formula	space group	system	theory	remark	result
YZnGa5	P4/mmm	Sn substituting for Ga (11-fold site), 1 in 20	HSE06	-	density of states within about 0.4 eV of the Fermi energy 0.318 states/eV per atom
MgZnS2	P-4m2	Cu substituting for Mg, 1 in 8	HSE06	-	calculated largest energy gap near the Fermi level 2.358 eV; total spin moment per cell 1 μB; largest atomic spin magnetic moment 0.554 μB
Y2RhPd	Fm-3m	(110) surface, 7.3 Å film	HSE06	-	calculated band-gap energy 0.00 eV
orthorhombic EuH₂ (europium dihydride)	Pnma	(0 0 1) surface plane, 6.9 Å thick layer	PBEsol	-	valence band maximum below the vacuum level 2.25 eV
AgGaSeS	Pc	-	PBEsol	-	ΔE_f -0.47 eV atom⁻¹
Bi₂Sb₂S₃Te₃	-	two-dimensional crystal	HSE12	-	valence band maximum below the vacuum level 5.49 eV
hexagonal In₃As₂Sb	P6₃mc	point defect V_Sb⁰, 36-atom supercell, referenced to the pure elements	PET-OMat-S (machine-learned potential)	-	ΔE_f 1.55 eV
CoNi2Zn	R-3m	(11-20) surface, 5.0 Å film	PBEsol	-	density of states within about 0.2 eV of the Fermi energy 1.215 states/eV per atom; spin polarization near E_F -66.29 %; largest atomic spin magnetic moment 1.923 μB
triclinic V₂CrS₄	P1̄	point defect Zr_V, on 1 of 8 sublattice sites	r²SCAN	doubtful	density of states within about 0.4 eV of the Fermi energy 0.364 states/eV per atom; spin polarization near E_F 0.80 %; total spin moment per cell 4.649 μB; largest atomic spin magnetic moment 2.871 μB
tetragonal SnCu₂Au₂	P4/mbm	(1 0 0) surface plane, 13.8 Å thick layer	HSE06	-	calculated band-gap energy 0.00 eV
monoclinic AlIn₄P₄Sb	Cm	(112̄0) surface plane, 8.4 Å thick layer	HLE17	-	valence band maximum below the vacuum level 6.13 eV
hexagonal Ga₂Mo₂C	P6₃/mmc	point defect Al_Mo, Al doping level: 8.33%	r²SCAN	-	density of states within about 0.4 eV of the Fermi energy 0.387 states/eV per atom
monoclinic HgCu₂SiS₃Se	Cm	(0 1 0) surface plane, 11.6 Å thick layer	HSE12s+SOC	-	calculated direct band gap 2.045 eV
HfSn4S9Se	Cm	sheet, 2 layers	HSEsol	-	calculated direct band gap 1.745 eV; directional harmonic mean hole mass ⟨1/m_h*⟩⁻¹ 0.307 m_e
BaCaAl4O8	Pm	-	rigid-ion Morse (force field)	-	largest normal-mode wavenumber at the simulation cell's Brillouin-zone center 825.6 1/cm; mixing energy relative to CaAl₂O₄ and BaAl₂O₄ in the P21/m structure 35.55 meV per atom
tetragonal Cu₃Pd₄As	I4/mmm	point defect Ge_As, on 1 of 4 sublattice sites	PBEsol	-	density of states within about 0.4 eV of the Fermi energy 0.401 states/eV per atom